First-principles data

pre-reaction complex of the gas-phase ligand exchange TaBr<sub>5</sub> + Al(C<sub>2</sub>H<sub>5</sub>)<sub>3</sub> → Ta(C<sub>2</sub>H<sub>5</sub>)Br<sub>4</sub> + Al(C<sub>2</sub>H<sub>5</sub>)<sub>2</sub>Br, singlet
functional: ωB97X-D3(BJ)
Al–Br separation for the bond created by the reaction: 2.65 angstrom
Al-Br Mayer bond order (bond formed by the reaction): 0.36

an intermediate of the gas-phase ligand exchange MoO2Br2 + Al(N(CH3)2)3 → MoO2(N(CH3)2)Br + Al(N(CH3)2)2Br, singlet, with both the old and the new bonds
functional: ωB97X-D3(BJ)
Al–Br separation for the bond created by the reaction: 2.40 angstrom
Al-Br Mayer bond order (bond formed by the reaction): 0.66

intermediate formed when TaBr<sub>5</sub> undergoes gas-phase ligand exchange with Al(CH<sub>3</sub>)<sub>3</sub> to yield Ta(CH<sub>3</sub>)Br<sub>4</sub> and Al(CH<sub>3</sub>)<sub>2</sub>Br, singlet, with both the old and the new bonds
functional: ωB97X-D3(BJ)
Al–Br separation for the bond created by the reaction: 2.40 angstrom
Al-Br Mayer bond order (bond formed by the reaction): 0.58

pre-reaction complex of the gas-phase ligand exchange ScBr<sub>3</sub> + Al(CH<sub>3</sub>)<sub>2</sub>Cl → ScBr<sub>2</sub>Cl + Al(CH<sub>3</sub>)<sub>2</sub>Br, singlet
functional: ωB97X-D3(BJ)
Al–Br separation for the bond created by the reaction: 2.47 angstrom
Al-Br Mayer bond order (bond formed by the reaction): 0.54

the product complex of the gas-phase ligand exchange TiBr4 + AlI3 → TiBr3I + AlBrI2, singlet
functional: ωB97X-D3(BJ)
Al–Br separation for the bond created by the reaction: 2.37 angstrom
Al-Br Mayer bond order (bond formed by the reaction): 0.74

the transition state of the gas-phase ligand exchange MoO2Br2 + Al(CH3)3 → MoO2(CH3)Br + Al(CH3)2Br, singlet path
functional: ωB97X-D3(BJ)
incipient Al–Br bond distance: 4.41 angstrom
BO_Mayer(Al–Br) of the forming bond: 0.00

intermediate formed when BBr<sub>3</sub> undergoes gas-phase ligand exchange with AlH<sub>3</sub> to yield BHBr<sub>2</sub> and AlH<sub>2</sub>Br, singlet, with both the old and the new bonds
functional: ωB97X-D3(BJ)
Al–Br separation for the bond created by the reaction: 2.38 angstrom
Al-Br Mayer bond order (bond formed by the reaction): 0.76

the transition state of the gas-phase ligand exchange MoBr4 + AlH3 → MoHBr3 + AlH2Br, triplet path
functional: ωB97X-D3(BJ)
incipient Al–Br bond distance: 2.48 angstrom
BO_Mayer(Al–Br) of the forming bond: 0.56

an intermediate of the gas-phase ligand exchange ScBr3 + Al(CH3)3 → Sc(CH3)Br2 + Al(CH3)2Br, singlet, with both the old and the new bonds
functional: ωB97X-D3(BJ)
Al–Br separation for the bond created by the reaction: 2.51 angstrom
Al-Br Mayer bond order (bond formed by the reaction): 0.47

an intermediate of the gas-phase ligand exchange ScBr3 + AlH(CH3)2 → ScHBr2 + Al(CH3)2Br, singlet, with both the old and the new bonds
functional: ωB97X-D3(BJ)
Al–Br separation for the bond created by the reaction: 2.51 angstrom
Al-Br Mayer bond order (bond formed by the reaction): 0.49

gaseous AlH2Br
functional: PBE0-D3(BJ)
Al-Br bond length (central atom to ligand): 2.252 angstrom
Al-H bond length (central atom to ligand): 1.574 angstrom
q(Al) from IAO population analysis, central atom: 0.77 e
Bader charge on the central Al: 2.24 e

product complex for the gas-phase ligand-exchange reaction MoBr<sub>4</sub> + AlH(CH<sub>3</sub>)<sub>2</sub> → MoHBr<sub>3</sub> + Al(CH<sub>3</sub>)<sub>2</sub>Br, triplet
functional: ωB97X-D3(BJ)
Al–Br separation for the bond created by the reaction: 2.41 angstrom
Al-Br Mayer bond order (bond formed by the reaction): 0.64